First-principles data

compound; symmetry; case; method; remark; result
c-In₂O₃; -; F_O-V_In complex, on In bonded to 6 O at 2.19 Å on average, magnetization 2 μB per cell at charge +2 and 1 μB per cell at charge +1; HISS; "the same atoms are lower as another defect; this method missed its lab check"; "E(2+/+) - E_VBM 1.13 eV; E_CBM - E(2+/+) 2.42 eV"
Ge4SeS3; P-1; interstitial Ni, an ordered alloy; G0W0@r2SCAN + r2SCAN+rVV10 relaxation energies; "a lower state may be missing; less sure for a partly filled d or f shell; not converged with the cell's size; not checked against measurements"; E(+/0) - E_VBM 0.61 eV
wurtzite GaN; P6₃mc, no. 186; Ca_Ga-P_N complex, spin-polarized, total moment 1 μB at charge state +2 and 0 μB at charge state +1, not the lowest-energy structure but a metastable one at charge state +1; DFT-HSE06; "it has rearranged away from the named sites; one charge is never the lowest (negative U)"; "E(2+/+) - E_VBM 0.75 eV; E_CBM - E(2+/+) 2.46 eV"
ferroelectric LiTaO₃; -; Agᵢ center; DFT-HSE06; "a lower state may be missing; a less sure level; less sure for a partly filled d or f shell; a charge may not be stable; the host's gap is unsure; the guest may have taken a host atom's site; this method missed its lab check"; "E(4+/3+) - E_VBM 0.84 eV; E_CBM - E(4+/3+) 4.59 eV; E(3+/2+) - E_VBM 1.43 eV; E_CBM - E(3+/2+) 4.00 eV; E(2+/+) - E_VBM 1.60 eV; E_CBM - E(2+/+) 3.82 eV"
orthorhombic Sb₂Se₃; Pnma, no. 62; W_Sb center, Wyckoff position 4c, coordinated by 5 Se at an average distance of 2.84 Å; DD-RSH-CAM; "spin-orbit coupling matters here, and is left out; less sure for a partly filled d or f shell; a charge may not be stable"; "E(-/2-) - E_VBM 1.20 eV; E_CBM - E(-/2-) 0.17 eV"
GaAlSb₂; P-4m2, no. 115; Mn_Al center, alloy with an ordered atomic arrangement; DFT-HSE06; "spin-orbit coupling matters here, and is left out; may be too deep; less sure for a partly filled d or f shell; this method missed its lab check"; "E(0/-) - E_VBM 0.13 eV; E_CBM - E(0/-) 0.96 eV"
alpha-Al₂O₃; -; C_Al-V_Al complex, ground-state structure at each charge state q; HSEsol; not checked against measurements; "E(-/2-) - E_VBM 1.64 eV; rate of change with pressure of ET − EV for the (-1/-2) level 4 meV/GPa; d(EC − ET)/dp, -1/-2 level 46 meV/GPa"
monoclinic HfO₂; -; Wᵢ center, total magnetization (μB): 0 for q = 0, 1 for q = -1; DD-r2SCAN; the spin is unsure; "E(0/-) - E_VBM 5.53 eV; E_CBM - E(0/-) 1.05 eV"